DFT results

DFT-LDA run on ordered VSSe0.5Te0.5, freestanding sheet finished: enthalpy of formation = -0.76 eV atom⁻¹
DFT-LDA run on Cs2AgYF6 in Fm-3m, #225 (remark: doubtful) finished: harmonic mean of the directional hole effective masses = 2.162 mₑ
DFT (PBEsol) run on MgZnAs2O7 in C2, #5 finished: harmonic mean of the directional hole effective masses = 3.422 mₑ
MACE-MPA-0 (machine-learned potential) run on ordered Sn0.5Ge0.5OS in Cmmm, #65 finished: minimum optical phonon frequency ω_min at the Γ point (imaginary modes negative) = -55.62 1/cm